{"compound": "ZnSiCS", "space_group": "R3m, #160", "method": "PBE+D4", "remark": "doubtful: it includes the strain energy of another functional's geometry", "formation energy [eV per atom]": 0.2}
{"compound": "BPC2", "space_group": "P222_1, #17", "method": "RPBE", "remark": "doubtful: it includes the strain energy of another functional's geometry", "formation energy [eV per atom]": 0.2}
{"compound": "In4Al4P4SbAs3", "space_group": "Cm", "method": "SevenNet-l3i5 (machine-learned potential)", "formation energy [eV per atom]": -0.3}
{"compound": "ZrWGa6", "space_group": "C2/m", "method": "r2SCAN", "remark": "doubtful: it includes the strain energy of another functional's geometry", "formation energy [eV per atom]": -0.2}
{"compound": "ordered MoVSe1.5Te2.5", "space_group": "Pm, #6", "method": "PET-OMat-S (machine-learned potential)", "remark": "doubtful: it includes the strain energy of another functional's geometry", "formation energy [eV per atom]": -0.4}
{"compound": "Bi2Sb4Te9", "space_group": "C2/m", "method": "PET-OMat-S+D3(BJ) (machine-learned potential)", "formation energy [eV per atom]": -0.2}
{"compound": "Hf5CP2N2", "space_group": "Cm", "method": "r2SCAN", "formation energy [eV per atom]": -1.4}
{"compound": "Mg2SiSe6S", "space_group": "R3, #146", "system": "two-dimensional crystal, 1 layer", "method": "PBE+D3(BJ)", "formation energy [eV per atom]": -0.5}